{"compound": "amorphous In-Zn-O (In:Zn = 2:1) containing one interstitial O2 molecule", "system": "at a site beside a void where it rests at charge 0 as a triplet O2 molecule, with O bonded to Zn at 2.45 Å, and O bonded to In at 2.59 Å, Fermi level at the conduction band minimum, against O2 gas", "method": "HSE", "remark": "a learned potential made the glass; not checked against measurements, and a related check on crystals missed; without dispersion; one site in one model", "E_f (q = -2) [eV]": 1.19}
{"compound": "clean (111) surface of iridium", "system": "Cl atom (bonded to Ir of the surface; one of 4 alike) of intact adsorbed SnCl4, θ = 0.98 nm⁻²", "method": "r2SCAN ΔSCF on r2SCAN+rVV10 geometries", "remark": "its lab check passed, but had no case like this; partly dissociated, with a bond stretched by over 18%; at best metastable, as a reacted form is lower", "BE(Cl 2p3/2) relative to the Fermi edge with single-line experimental calibration [eV]": 197.47}
{"compound": "SiClI adsorbed on Si-terminated Mo5Si3(110)", "method": "rev-vdW-DF2", "shortest Si-Mo distance (adsorbate Si, surface Mo) [Å]": 2.50, "intra-adsorbate Cl–Si bond length [Å]": 2.10, "intra-adsorbate Si–I bond length [Å]": 2.51}
{"compound": "intermediate in the gas-phase ligand-exchange reaction IrF6 + Ga(CH3)3 → Ir(CH3)F5 + Ga(CH3)2F", "system": "S = 3/2, reacting bonds limited to Ir-F (old) and Ga-F (new)", "method": "ωB97M-V//ωB97X-D3(BJ)", "remark": "not checked against measurements; strong spin-orbit coupling is left out", "enthalpy at 298 K with respect to the infinitely separated reactants [kJ mol⁻¹]": -198.0}
{"compound": "Cu on Pt(111)-supported pseudomorphic bilayer Ag (one adatom)", "method": "GGA-PBEsol", "remark": "the same calculation in r2SCAN+rVV10 missed its lab check on metal adatoms; the added element's arrangement is assumed", "adatom adsorption energy, E_ads = E(slab+atom) − E(slab) − E(atom) [eV]": -2.804}
{"compound": "InGaZnO4 in a low-density amorphous state at 4.75 g/cm³", "system": "O atom (neighbours Ga at 1.89 Å (which has 5 O), Zn at 1.97 Å (4 O), In at 2.04 Å (5 O)), non-defective cell, melt-quench realization 7, spectrum broadened by 1 eV, photon energies calibrated using the experimental ZnO peak", "method": "r2SCAN with a full core hole", "remark": "not checked against measurements; a learned potential made the glass", "O K-edge absorption cross section at the 1st of 4 peaks [Mb]": 0.93, "X-ray absorption cross-section σ at the 2nd of 4 O K-edge peaks [Mb]": 0.85, "σ_peak (O K-edge XAS, peak 3 of 4) [Mb]": 0.43, "oxygen K-edge X-ray absorption cross section at peak 4 of 4 [Mb]": 0.52}
{"compound": "O vacancy with added H near the amorphous La2O3/amorphous SiO2 interface", "system": "at a depth of 0.3 Å in amorphous SiO2 from interface 1", "method": "HISS", "remark": "one site in one model; not checked against measurements", "passivation reaction energy referenced to H2 molecules, with the Fermi level at mid-gap of amorphous La2O3 (negative = exothermic) [eV]": -1.37}
{"compound": "H-terminated Ge(111) (one H per surface Ge atom)", "system": "etch step (*Ge)SiH2F + HF(g) → *GeH + SiH2F2(g) (HF breaking the last Si-Ge back bond), 1.25 nm² surface cell", "method": "HSE06-D3(BJ)//r2SCAN+rVV10", "remark": "r2SCAN+rVV10 missed its lab check on barriers", "activation energy from the adsorbed state [eV]": 1.51, "barrier height relative to the separated reactants [eV]": 1.23, "reverse barrier height measured from the adsorbed product state [eV]": 2.31}
{"compound": "Si3Ge in the P-4m2 structure with 1.04% substitution of Si by Bi (3.8×10²⁰ cm⁻³)", "system": "long-range-ordered alloy, q = 0 dopant with periodic images, nearest neighbors 2 Si and 2 Ge, r2SCAN lattice of the undoped host, site point group mm2, no SOC", "method": "TASK on r2SCAN geometries", "remark": "not checked against measurements; another form is close in energy, and other methods may prefer it", "energy of the conduction-band valley at fractional position 0.33 along the Γ→Z line relative to the conduction-band minimum, undoped host [eV]": 0.254, "change in the conduction valley energy at 0.33 of the Γ→Z path relative to the band edge due to doping [eV]": -0.013}
{"compound": "amorphous indium gallium zinc oxide with an atomic ratio of In:Ga:Zn = 10:1:1", "system": "O atom (bonded to 4 In at 2.13 to 2.39 Å), pristine structure from quench run 6", "method": "HSE06 on r2SCAN geometries", "remark": "such values missed their lab check; a learned potential made the glass", "¹⁷O quadrupole coupling C_Q (eQV_zz/h) [MHz]": 2.21}
{"compound": "dissociation of SiBrCl3* into SiBrCl2* and Cl* on the Si-terminated HfSi(210) surface (lattice parameters b < c < a)", "method": "RPBE//rev-vdW-DF2", "transition-state energy relative to the gas-phase reactant [eV]": 0.65}
{"compound": "monoclinic hafnium dioxide", "space_group": "P2_1/c", "system": "complex of O-site N and a missing O atom, 3-fold Hf-coordinated O site (mean distance 2.08 Å) and 3-fold Hf-coordinated O site (mean distance 2.08 Å), total magnetic moment 1 μB for q = +2 and 0 μB for q = +1, metastable configuration for q = +1", "method": "DD-r2SCAN", "remark": "one charge is never the lowest (negative U); the host also self-traps holes; such barriers missed their lab check, and real ones can be far lower", "Marcus barrier for hole capture in charge state +1 [eV]": 0.26}
{"compound": "(111) face of bare aluminum", "system": "ordered monolayer of the thiol C12H10S (R-SH → RS* + ½ H2, R = biphenyl-4-yl), molecules packed at 4.15 per nm², 2 to a cell", "method": "BEEF-vdW on rev-vdW-DF2 geometries", "remark": "not checked against measurements", "work function of the unfunctionalized surface [eV]": 4.27}
{"compound": "gaseous MnCp(CO)(OH2)", "system": "name: aqua(carbonyl)(cyclopentadienyl)manganese", "method": "r2SCAN-D4//ωB97X-D3(BJ)", "remark": "a ground state's spin is unsure", "spin-state splitting E_triplet − E_quintet (no ZPE) [eV]": -0.25}
{"compound": "magnesia", "system": "Mg-site Zn, charge +1, spin 1/2, about D2h symmetry, nucleus: Zn with 6 O at 2.02 to 2.13 Å, part of the defect, 2.02 Å from the atom with the most spin", "method": "HSE", "remark": "the isotropic part lacks core polarization", "a_iso(⁶⁷Zn) [MHz]": -80.1, "⁶⁷Zn anisotropic hyperfine constant b (A∥ = a + 2b) [MHz]": 14.7}
{"compound": "2×1-reconstructed Si(001) surface with its top layer of Ge, otherwise clean", "system": "reaction C3H7* → H* + C3H6(g) (β-hydride elimination; the group's β H atom goes to a surface Ge atom that is two bonds from its site) at the two atoms of one dimer (Ge-C3H7 and Ge-H), 2.36 nm² supercell", "method": "r2SCAN+rVV10", "remark": "not checked against measurements; a state with two lone dangling bonds may have a lower, spin-polarized form", "energy of the separated products relative to the initial state [eV]": 1.87, "energy change to the adsorbed products, before desorption [eV]": 1.06, "desorption energy E_des of the gaseous product [eV]": 0.81}
{"compound": "H loss from Si3H8* to form SiH3SiHSiH3* and H* on the Si-terminated (112) facet of tetragonal-phase WSi2 already carrying 14.5 Si adatoms per nm²", "system": "surface cell area 1.24 nm²", "method": "RPBE//rev-vdW-DF2", "remark": "not checked against measurements; the surface itself rearranges; the layer rearranges into a lower form than its reference; an adsorbed state may be short-lived; the search may have missed a lower arrangement of the layer", "ΔE_rxn (species adsorbed separately) [eV]": -1.19}
{"compound": "OH⁻-mediated Si–N bond breaking in the Si(OH)3-NHSiH3 cluster model of silicon nitride in water", "system": "associative path, 1 extra explicit water, 1 M etchant", "method": "ωB97M-V/SMD//B3LYP-D4", "remark": "this method missed its lab check; with so few waters the separated reactants lie too high, so the etchant seems too reactive", "relative Gibbs energy of the pre-reactive complex (25 °C, separated reactants as zero) [kJ mol⁻¹]": -24.7, "relative Gibbs energy of TS1 (Si-O bond forming and H transfer, 25 °C, separated reactants taken as zero) [kJ mol⁻¹]": 25.6, "G(first intermediate, adduct) − G(separated reactants) at 25 °C [kJ mol⁻¹]": -14.5, "ΔG‡(TS2, H transfer) measured from the separated reactants at 25 °C [kJ mol⁻¹]": 26.8, "ΔG(separated reactants → adduct Int2) at 25 °C [kJ mol⁻¹]": 22.5, "ΔG of the product complex vs. separated reactants (25 °C) [kJ mol⁻¹]": -50.4}
{"compound": "amorphous indium gallium zinc oxide with an atomic ratio of In:Ga:Zn = 4:1:1", "system": "O atom (bonded to 3 In and 1 Ga at 1.87 to 2.54 Å), pristine structure from quench run 7", "method": "HSE06 on r2SCAN geometries", "remark": "such values missed their lab check; a learned potential made the glass", "¹⁷O quadrupole coupling C_Q (eQV_zz/h) [MHz]": -2.81}
{"compound": "protolytic equilibrium [Ag(CH2N5)(H2O)] ⇌ [Ag(CH2N5)(OH)]⁻ + H⁺ in aqueous medium", "system": "ligand, in any protonation state: 5-aminotetrazolate", "method": "LC-ωPBE-D3(BJ)/SMD//B3LYP-D4 with no outer waters and a literature proton hydration energy", "remark": "the same calculation in ωB97M-V/SMD missed its lab check; the method's mean absolute error on like measurements is 4.1 log units", "pK_a at 25 °C": 12.4}
{"compound": "reaction Rh(EtCp)(chd)* → Rh(cyclo[C(CHCH3)CHCHCHCH])(chd)* + H* on Rh(111) precovered with 5.7 NH per nm²", "system": "1.57 nm² cell, chd: 1,3-cyclohexadiene", "method": "rev-vdW-DF2", "remark": "this method missed its lab check on clean surfaces' barriers; the barrier may be too high, as the path starts above the reactants' lowest state; it binds differently on the clean surface", "coverage-induced shift of the transition-state energy from its clean-surface value, both relative to the gas phase [eV]": 1.38}
{"compound": "YF3(010) facet", "system": "ligand transfer F* + Si(CH3)4 → CH3* + SiF(CH3)3, which hands CH3 to a top Y atom (originally bonded to 8 F), 1.66 nm² surface cell", "method": "HSE06-D3(BJ)//r2SCAN+rVV10", "remark": "not checked against measurements", "adsorption energy before reaction (negative if bound) [eV]": -0.48, "reaction energy ΔE = E(separated products) − E(separated reactants) [eV]": 1.25, "reaction energy before product desorption, relative to the separated reactants [eV]": 0.50, "desorption energy (E_des) of the gas-phase product [eV]": 0.75}
{"compound": "protolytic cleavage of a ligand from ReCl5 by (CH3)3CNH2 yielding Re((CH3)3CNH)Cl4 and HCl in the gas phase", "method": "ωB97M-V//ωB97X-D3(BJ)", "remark": "this method missed its lab check on transition metals' reaction enthalpies; strong spin-orbit coupling is left out", "enthalpy change of the reaction at 298 K [kJ mol⁻¹]": -63.2, "ΔG of reaction at 100 °C and 1 bar [kJ mol⁻¹]": -52.8, "ΔG of reaction at 200 °C and 1 bar [kJ mol⁻¹]": -49.6, "ΔG of reaction at 300 °C and 1 bar [kJ mol⁻¹]": -46.4, "ΔG of reaction at 400 °C and 1 bar [kJ mol⁻¹]": -43.3}
{"compound": "V_Mo near the a-SiO2/1L-MoS2 interface", "system": "3.1 Å inside the 1L-MoS2 from interface 2, site with 6 bonds to S", "method": "HISS", "remark": "one site in one model; the carrier is trapped on other atoms nearby; the same calculation in HSE06 missed its lab check", "E(-1/-2) − Ev, 1L-MoS2 [eV]": 1.59}
{"compound": "hafnium diboride", "space_group": "P6/mmm", "system": "W diffusion by exchange with a vacancy, on the Hf sublattice, in a pair with one Hf vacancy", "method": "optB86b-vdW on r2SCAN geometries", "remark": "the same calculation in r2SCAN missed its lab check; may not be converged with the cell's size; a lower path may be missing", "extrinsic diffusion activation energy (fixed vacancy concentration) [eV]": 6.33}
{"compound": "indium zinc oxide (amorphous, 1 In per 2 Zn)", "system": "Zn atom (bonded to 4 O; 3.55 Å from the defect) at an O vacancy holding one H (charge -1; as H on metal; the missing O was bonded to 2 In and 2 Zn; nearest metals In at 1.9 Å, Zn at 2.1 Å, Zn at 2.1 Å, In at 2.2 Å and Zn at 3.5 Å)", "method": "LAK on r2SCAN geometries", "remark": "such values missed their lab check; a learned potential made the glass; it may ionize in a larger cell; metals trap two of the electrons, and in HSE06 such forms are almost never as stable as charge +1", "⁶⁷Zn C_Q [MHz]": 21.5}
{"compound": "H_O (one H on an O site) in amorphous In-Ga-Sn oxide with In:Ga:Sn = 4:1:1", "system": "site-averaged value", "method": "DD-PBE0", "remark": "a learned potential made the glass; not checked against measurements; some of its traps are shallow in r2SCAN, and may ionise in a larger cell; leaves out sites that trap nothing; at some sites another trap is over 1 eV lower", "transition level ε(+/-) measured down from the CBM [eV]": -0.60, "E_CBM − ε(+1/-1), with any energy-lowering hop made in each charge state [eV]": -0.82}
{"compound": "reaction CH3OH* → CH3* + OH* on Ru(10-15) precovered with 2.4 Me-amd per nm²", "system": "1.69 nm² cell, Me-amd: N,N'-dimethylacetamidinate", "method": "rev-vdW-DF2", "TS C···O distance (bond cleavage) [Å]": 2.12, "magnitude of the imaginary frequency at the transition state in the rigid-slab approximation [1/cm]": 423, "net adsorbate charge at the transition state from Bader analysis [e]": -0.38, "zero-point energy contribution to the forward activation barrier [eV]": -0.16}
{"compound": "β-Ga2O3 film (C2/m phase, (010) orientation, free-standing, 10 cation layers)", "system": "12.2 × 3.0 × 5.8 Å cell setting, surface peroxide formed by adding 3 O per face per 69 Å² cell", "method": "r2SCAN on r2SCAN+rVV10 geometries", "remark": "not checked against measurements", "surface formation energy (mean of both faces, relative to the crystal and free O2 at 0 K) [J/m2]": 1.91, "energy referenced to the bulk β phase (space group C2/m) and free O2 molecules at 0 K [meV per cation]": 411.9, "reaction energy per O added to the bare film as a peroxide from O2 (negative if favourable) [eV]": 0.549, "abs(E_vac(top face) − E_vac(bottom face)) [eV]": 0.00}
{"compound": "gaseous ZnEt(iBu)", "system": "name: ethyl(isobutyl)zinc", "method": "G0W0@ωB97X-D3(BJ)//ωB97X-D3(BJ)", "remark": "not checked against measurements", "IE of occupied level 20, numbered from the top with degenerate levels merged [eV]": 25.2}
{"compound": "short-circuited ZrN(111)/ZrO2(001)/ZrN(111) capacitor with a polar Pca2_1 film and N-terminated electrodes", "system": "8 cation planes thick, rock-salt ZrN strained to fit the film, single domain, polarization counted from cubic fluorite", "method": "r2SCAN+rVV10", "remark": "not checked against measurements; the electrode is strained by up to 6.2%; an electrode reconstructed; an interface reacted", "internal electric field along the film normal (positive along the polarization) [MV/cm]": -3.8}
{"compound": "aluminium nitride", "system": "complex of N-site S and Al-site Si, charge +1, spin 1/2, about Cs symmetry, nucleus: Al with 4 N at 1.88 to 1.94 Å, 2.65 Å from the atom with the most spin, mean of 2 alike", "method": "DD-PBE0 on HSE06 geometries", "²⁷Al nuclear quadrupole coupling constant (NQCC) [MHz]": 3.54, "net spin within the atom's Voronoi cell [electrons]": 0.077}